Calculated properties

At the r²SCAN level, CdZn5Te6 (P3m1) (lattice fixed to that of MgZn5Te6) (remark: without LO-TO splitting) shows a top optical phonon of 200 cm⁻¹.

According to DFT-LDA, BSe (R-3m) (remark: without LO-TO splitting) has a top optical phonon of 1051 cm⁻¹.

At the MACE-MPA-0 (machine-learned potential) level, BaPdNiAl (R3m) (remark: without LO-TO splitting) shows a top optical phonon of 276 cm⁻¹.

At the MACE-MPA-0 (machine-learned potential) level, WTi2VC4 (R3m) (remark: without LO-TO splitting) shows a top optical phonon of 705 cm⁻¹.

At the MACE-MPA-0 (machine-learned potential) level, Rh4Ni (I4/m) (remark: without LO-TO splitting) shows a top optical phonon of 195 cm⁻¹.

At the r²SCAN level, Au2Nb3 (I4/mmm) (at p = 3 GPa) (remark: without LO-TO splitting) shows a top optical phonon of 191 cm⁻¹.

According to MACE-MPA-0 (machine-learned potential), YCoAl5 (P4/mmm) (uniaxially strained by +3% along [100]) (remark: without LO-TO splitting) has a top optical phonon of 370 cm⁻¹.

According to EAM (force field), TaPt (R-3m) (remark: without LO-TO splitting) has a top optical phonon of 144 cm⁻¹.

At the GGA-PBEsol level, GdSnC (P4/nmm) (on the lattice of GdSnO) (remark: without LO-TO splitting) shows a top optical phonon of 444 cm⁻¹.

According to EAM (force field), Pt2AgAu5 (I4/mmm) (uniaxially strained by -2% along [110]) (remark: without LO-TO splitting) has a top optical phonon of 168 cm⁻¹.

In experiments on unstrained HfSe3 (P21/m), the highest zone-centre phonon is 296 cm⁻¹ (298 K, Ag mode, Raman). According to rVV10, HfSe3 (hafnium triselenide) (P21/m) (shear strain of +1.5% between the [100] and [010] directions) (remark: doubtful: the smearing may have much effect on the result; without LO-TO splitting) has a top optical phonon of 259 cm⁻¹.

At the r²SCAN level, NbRhSi (F-43m) (remark: without LO-TO splitting) shows a top optical phonon of 291 cm⁻¹.

At the DFT-LDA level, Cd3SSeTe (Imm2) (remark: without LO-TO splitting) shows a top optical phonon of 255 cm⁻¹.

According to GGA-PBEsol, ScGaAl2N4 (P3m1) (uniaxially strained by +0.5% along [0001]) (remark: without LO-TO splitting) has a top optical phonon of 756 cm⁻¹.

At the r²SCAN level, Au2InGaSe4 (I-4) (remark: without LO-TO splitting) shows a top optical phonon of 228 cm⁻¹.

According to HSE, HfPd4Au (F-43m) (remark: without LO-TO splitting) has a top optical phonon of 344 cm⁻¹.

At the GGA-PBEsol level, AgAu5Cd2 (I4/mmm) (remark: without LO-TO splitting) shows a top optical phonon of 159 cm⁻¹.

According to GGA-PBEsol, RbTe (Pbam) (remark: without LO-TO splitting) has a top optical phonon of 157 cm⁻¹.

According to HSE, V4CrFe (P4/mmm) (-1% biaxial strain in the (001) plane) (remark: without LO-TO splitting) has a top optical phonon of 380 cm⁻¹.

At the PET-OMAD-S (machine-learned potential) level, K4CdN2 (R-3m) (remark: without LO-TO splitting) shows a top optical phonon of 547 cm⁻¹.

At the GGA-PBEsol level, K2MnI5Br (I4mm) (on the lattice of Rb2MnI5Br) (remark: without LO-TO splitting) shows a top optical phonon of 243 cm⁻¹.

At the r²SCAN level, MgCd3S2Te2 (Pm) (on the lattice of MgZn3S2Te2) (remark: without LO-TO splitting) shows a top optical phonon of 428 cm⁻¹.

At the r²SCAN level, SrCaSc4O8 (F-43m) (+2.25% biaxial strain in the (110) plane, other dimensions held) (remark: without LO-TO splitting) shows a top optical phonon of 616 cm⁻¹.

According to PET-OMAD-S (machine-learned potential), MnP-type vanadium(II) sulfide (shear strain of +1.5% between the [001] and [100] directions) (remark: without LO-TO splitting) has a top optical phonon of 408 cm⁻¹.

At the HSE level, MoNi2Ga (P4/mmm) (remark: without LO-TO splitting) shows a top optical phonon of 248 cm⁻¹.

According to r2SCAN+D3(BJ), CaBi2ZrO6 (R3) (at p = 6 GPa) (remark: without LO-TO splitting) has a top optical phonon of 680 cm⁻¹.

According to HISS+SOC, MgBi2O6 (C2/m) (remark: without LO-TO splitting) has a top optical phonon of 749 cm⁻¹.

According to GGA-PBEsol, Li2CdSiSe4 (I-4) (-0.8% uniaxial strain along [100]) (remark: without LO-TO splitting) has a top optical phonon of 408 cm⁻¹.

According to HSE, MgCuO2 (Cmme) ([010] axis strained by +3%, remaining dimensions unchanged) (remark: without LO-TO splitting) has a top optical phonon of 521 cm⁻¹.

At the GGA-PBEsol level, Y2CoPtC (P4/mmm) (remark: without LO-TO splitting) shows a top optical phonon of 873 cm⁻¹.

At the GGA-PBEsol level, Ag2Te (P63/mmc) (remark: without LO-TO splitting) shows a top optical phonon of 156 cm⁻¹.

At the PET-OMat-S (machine-learned potential) level, V3IrPt2 (C2/m) (remark: without LO-TO splitting) shows a top optical phonon of 245 cm⁻¹.